DFT results

- orthorhombic MnClF (No. 59), bands: r2scan: r²SCAN energy width W of the d bands nearest the Fermi level 2.65 eV, largest hopping integral in the frontier d bands 0.266 eV, frontier d-level spread 1.90 eV